Simulation summary

formula & symmetry & system & method & remark & result \\
\hline
ordered Hf$_{0.5}$Zr$_{0.5}$O$_2$ & Pc & $\mathrm{Al_{Hf}}$-$\mathrm{F_{O}}$ associate, polar orthorhombic phase, Hf and Zr in alternate (001) planes, charge +1, spin 1/2, on the O site with 2 Hf and 1 Zr at a mean 2.11 Å, about C1 symmetry, nucleus: F with 1 Hf at 2.08 Å and 1 Zr at 2.21 Å, part of the defect, 2.61 Å from the atom with the most spin & HSE06 & a lower, rearranged state exists & spin density integrated over the atom's Voronoi cell 0.004 electrons; PAW-sphere p spin population of the atom 0.004 electrons \\
cubic yttrium oxide & Ia-3 & point defect $\mathrm{Al_{Y}}$, charge -1, spin 1/2, on the Y site with 6 O at a mean 2.28 Å, about C1 symmetry, nucleus: Y with 6 O at 2.22 to 2.38 Å, 3.83 Å from the atom with the most spin & DD-PBE0 on HSE06 geometries & - & spin density integrated over the atom's Voronoi cell 0.097 electrons \\
alpha-quartz silica & - & $\mathrm{C_{Si}}$-$\mathrm{Zr_{Si}}$ associate, charge +1, spin 1/2, about C1 symmetry, nucleus: Si with 4 O at 1.60 to 1.68 Å, 1.68 Å from the atom with the most spin & DD-PBE0 on HSE06 geometries & - & spin density integrated over the atom's Voronoi cell -0.006 electrons \\
3C-SiC & F-43m & Cr on Si's site, 3C polytype, charge +1, spin 1/2, about D2d symmetry, nucleus: C with 1 Cr at 1.90 Å and 3 Si at 1.90 to 1.92 Å, 1.9 Å from the atom with the most spin, mean of 4 alike & r2SCAN on HSE06 geometries & - & spin density integrated over the atom's Voronoi cell -0.042 electrons \\
monoclinic zirconia & - & $\mathrm{Ti_{Zr}}$-$\mathrm{V_{O}}$ associate, charge +1, spin 1/2, on the O site with 3 Zr at a mean 2.09 Å, about C1 symmetry, nucleus: Zr with 6 O at 2.00 to 2.25 Å, 3.59 Å from the atom with the most spin & DD-PBE0 on HSE06 geometries & - & spin density integrated over the atom's Voronoi cell 0.021 electrons \\
hexagonal lanthanum oxide & P-3m1 & $\mathrm{Ge_{La}}$-$\mathrm{N_{O}}$ associate, charge +1, spin 1/2, on the O site with 4 La at a mean 2.39 Å, about C1 symmetry, nucleus: La with 6 O at 2.36 to 2.69 Å and 1 N at 2.73 Å, 2.73 Å from the atom with the most spin & DD-PBE0 on HSE06 geometries & this charge is never the stable one & spin density integrated over the atom's Voronoi cell 0.015 electrons \\
diamond cubic Si & Fd-3m & Au on Si's site next to S on Si's site, charge +1, spin 1, about C3v symmetry, nucleus: Si with 4 Si at 2.35 to 2.36 Å, 5.9 Å from the atom with the most spin, mean of 3 alike & DD-PBE0 on HSE06 geometries & the ground state is unsure & spin density integrated over the atom's Voronoi cell 0.020 electrons \\
germanium (Ge) & - & point defect $\mathrm{Pt_{Ge}}$, at the measured lattice, charge +1, spin 1/2, about C3v symmetry, nucleus: Ge with 4 Ge at 2.45 Å, 7.97 Å from the atom with the most spin, mean of 3 alike & PBEsol on HSE06 geometries & sensitive to the k-mesh & spin density integrated over the atom's Voronoi cell 0.013 electrons \\